Formula, Space group, Method, Remark, Heat of formation [eV per atom]
Ag5Pd, P-62m, SG4, -, -0.02
Zn4MoTa, F-43m, SevenNet-0 (machine-learned potential), -, -0.05
In2GaBBi2Sb2, Pmm2, GGA-PBEsol, -, 0.24
InNbHf2, P4/mmm, MACE-MPA-0 (machine-learned potential), -, -0.15
Mg2Cd3S4Te, R3m, GGA-PBEsol, -, -0.82
AuCo4Ti, F-43m, r²SCAN, doubtful, -0.16
Rb3I2ClF6, C2/m, PBEsol+D3(BJ), doubtful: it includes the strain energy of another functional's geometry, -1.97
AlGa2ZnIr2Ti3, Amm2, optB88-vdW, -, -0.62
YKSSe, R3m, PET-OMAD-S+D3(BJ) (machine-learned potential), -, -1.94
Ta2Hf2CN2, Imm2, GGA-PBEsol, -, -1.15
Cs2SiAsP, Ima2, HSE06, -, -0.54
AgI3, R-3m, GGA-PBEsol, -, -0.31
Li7AgO4, P-43m, r²SCAN, -, -1.63
Sc4TiNbIn6, I4/mmm, WC, doubtful: it includes the strain energy of another functional's geometry, -0.34
Mg2Hg2Se3Te, P-4m2, PET-OMat-S (machine-learned potential), -, -0.69
HfTaNb2Ge2, I4mm, OFR2, doubtful: it includes the strain energy of another functional's geometry, -0.49